Calculated properties

crystal	case	functional	remark	result
missing O atom near the interface of SiO<sub>2</sub> on a relaxed Si<sub>0.25</sub>Ge<sub>0.75</sub>(001) substrate	z = 1.6 Å into a-SiO<sub>2</sub> (z = 0 at interface 2), bonding neighbors: 2 Si	DFT-HSE06	one site in one model; this method missed its lab check	isotropic hyperfine coupling constant A<sub>iso</sub> of the 29Si nucleus with the most spin density, charge state +1 -664.2 MHz
interstitial H near the interface of amorphous Al2O3 on amorphous Si3N4	2.3 Å into the amorphous Si3N4 from interface 2, bonded to 1 N at charge +1, bonded to 1 Al + 1 Si at charge -1	DFT-HSE06	one site in one model; the H stays a proton, with its electrons on the stack's own atoms; this method missed its lab check	isotropic hyperfine coupling constant A<sub>iso</sub> of the 29Si nucleus with the most spin density, charge state 0 -362.1 MHz